r2SCAN+rVV10, for its lowest face gives C2 Cl6 (C2/m, no. 12) a surface energy γ of 0.09 J m⁻² and an ionisation potential (IP) of the facet of 7.61 eV.